DFT results

## amorphous InGaZnO4 (cooled at 270 K/ps), O atom (bonded to 2 Ga and 1 Zn; 3.69 Å from the defect) at interstitial H (charge -1; as a hydroxyl; nearest metals Ga at 2.5 Å, In at 2.7 Å, Zn at 3.0 Å, In at 3.4 Å and In at 3.5 Å)
DFT (r2SCAN) results
remark: not checked against measurements; a learned potential made the glass; it may ionize in a larger cell; metals trap two of the electrons, and in HSE06 such forms are almost never as stable as charge +1; without the cell's charged background, about 0.2 eV higher per unit of positive charge; with the core hole its sign may differ
initial-state O 1s binding-energy shift (relative to its element's mean in the defect-free film): 0.30 eV
initial-state O 1s binding-energy shift (relative to the same atom without the defect): 0.30 eV